[HSE12s] MgHf3N (Cmcm): calculated energy gap = 0.00 eV
[r²SCAN] MgSc2Hf (P4/mmm), (110) facet, t_film = 9.0 Å: calculated energy gap = 0.00 eV
[HSE] KOsF6 (R-3): calculated energy gap = 3.69 eV
[HSE] AgBiSF2 (Cmcm): calculated energy gap = 3.26 eV
[v2-sregTM] BaSr2Ca3 (P4/mmm), (110) facet, t_film = 13.0 Å: calculated energy gap = 0.00 eV
[r2SCAN+rVV10] Pt2Ni (I4_1/amd), (001) facet, t_film = 22.8 Å: calculated energy gap = 0.00 eV
[GGA-PBEsol] AgCu5 (Amm2), (110) facet, t_film = 4.4 Å: calculated energy gap = 0.00 eV
[r2SCAN+rVV10] Zr5AlPb2 (I4/mcm): calculated energy gap = 0.00 eV
[HSE] CdS (R3m), (11-20) facet, t_film = 6.2 Å: calculated energy gap = 2.92 eV [measured: bulk CdS (greenockite, P63mc): band gap 2.4 eV]
[HSE] SnS (Cmc2_1): calculated energy gap = 1.40 eV [measured: SnS (Pnma): band gap 1.07 eV]
[GGA-PBEsol] Sr2Cu2CoO2S2 (I4/mmm), (100) surface, 3.8 Å film: calculated energy gap = 0.00 eV
[GGA-PBEsol] LaRuSbO6 (P312), (11-20) surface, 7.9 Å film: calculated energy gap = 0.00 eV
[r²SCAN] NiSbAs (Pmn2_1), (110) facet, t_film = 8.9 Å: calculated energy gap = 0.00 eV
[GGA-PBEsol] In5PAs4 (Imm2), (100) surface, 8.5 Å film: calculated energy gap = 0.92 eV
[HISS] ScCoP (Pnma), (010) facet, t_film = 5.6 Å: calculated energy gap = 0.00 eV
[HSE12s] Fe10CoPd (C2/m): calculated energy gap = 0.00 eV